DFT results

crystal; space group; method; formation enthalpy [eV per atom]
tetragonal La5RhZn4; P4/mmm; DFT (r2SCAN); -0.40